Computed values

Ca$_2$Cu$_3$Zn (P6$_3$/mmc, no. 194)
functional: DFT (PBEsol)
density of electronic states g(E) within roughly 0.4 eV on either side of the Fermi level: 0.548 states/eV per atom
Voigt–Reuss–Hill shear modulus: 32.58 GPa
Hill Young's modulus E$_H$: 84.30 GPa
elastic constant C$_{11}$: 112.4 GPa
elastic constant C$_{12}$: 42.62 GPa
elastic constant C$_{13}$: 45.31 GPa

hafnium nitride (HfN) (P6$_3$/mmc, no. 194), neutral missing N atom, 36-atom host supercell
functional: DFT (r2SCAN)
density of electronic states g(E) within roughly 0.4 eV on either side of the Fermi level: 0.249 states/eV per atom

Nb$_2$B$_3$ (C2/c, no. 15)
functional: HSE12
density of electronic states g(E) within roughly 0.4 eV on either side of the Fermi level: 0.223 states/eV per atom

CaCoNiGe$_2$ (I$\bar{4}$m2, no. 119)
functional: DFT (r2SCAN)
density of electronic states g(E) within roughly 0.4 eV on either side of the Fermi level: 0.486 states/eV per atom
spin polarization around the Fermi energy: 6.45 %
highest spin magnetic moment among all atomic sites: 1.083 μB